We ran rev-vdW-DF2 on the reaction SiH2I2* → SiHI2* + H* on Mo(111) (remark: not checked against measurements) and found that its ΔE_rxn (species adsorbed separately) is -2.27 eV.
When the reaction cyclo[C(CC)CCC(CH3)(O)CHCH]* → CH3C(O)CHCHC(CC)CC* on Ru(10-11) is calculated with RPBE//rev-vdW-DF2 (remark: not checked against measurements), the ΔE_rxn (species adsorbed separately) is -0.25 eV.